Task: estimate the DFT (PBEsol) result for Au4TeSe5 (I4/m) (remark: doubtful).
Answer: average distance from each atom to its closest neighbor 2.653 Å

Task: estimate the DFT (r2SCAN) result for InGaAl2N4 (P-42m) (+2.4% biaxial strain in the (110) plane, other dimensions held).
Answer: average distance from each atom to its closest neighbor 1.971 Å, shortest Ga nearest-neighbour distance 2.002 Å and d_max from Ga to its first coordination shell 2.015 Å

Task: estimate the DFT (r2SCAN) result for Y3PtZn2 (P-3m1) (on the lattice of Sc3PtZn2).
Answer: average distance from each atom to its closest neighbor 2.818 Å and average Y-site bond length (first coordination sphere) 3.008 Å

Q: What does hybrid DFT (HSE06) give for tetragonal TiPbO3 (applied [110]–[001] shear of +4.5%)?
A: The average distance from each atom to its closest neighbor is 1.954 Å, the shortest Ti nearest-neighbour distance is 1.717 Å and the d_max from Ti to its first coordination shell is 1.998 Å.